Computed values

PBEsol+SOC gives a neutral vacancy on the gallium sublattice (site 1 of 5) in trigonal Ga5AlP5As (space group P3m1) (48 atoms per supercell) (remark: doubtful) a net spin moment of the cell of 0.915 μB.